First-principles data

monoclinic hafnium dioxide (space group P21/c), Ta_Hf defect, charge -1, spin 1, about C1 symmetry, nucleus: Ta with 7 O at 2.10 to 2.26 Å, part of the defect and with the most spin by HSE06 hybrid DFT (remark: transition-metal guests' couplings missed their lab check; the orbital term is left out, and may be large; the isotropic part lacks core polarization; in a test radical the isotropic part was over 25% off the all-electron value) => axial component b of the ¹⁸¹Ta hyperfine tensor (A∥ = A_iso + 2b) 19.5 MHz
beta-silicon nitride, Ta_i defect, charge +3, spin 1, about S6 symmetry, nucleus: Ta with 6 N at 2.34 Å, part of the defect and with the most spin by HSE06 hybrid DFT (remark: transition-metal guests' couplings missed their lab check; the orbital term is left out, and may be large; the isotropic part lacks core polarization; in a test radical the isotropic part was over 25% off the all-electron value) => axial component b of the ¹⁸¹Ta hyperfine tensor (A∥ = A_iso + 2b) -0.05 MHz